cubic CsPbBr3 [Pm-3m]; PBE+D3(BJ) (remark: doubtful: it includes the strain energy of another functional's geometry); energy relative to the Pnma structure 37.39 meV/atom